Task: estimate the DFT (r2SCAN) result for Mg2CrH6 (C2/c).
Answer: magnetic moment 0.2 μB/atom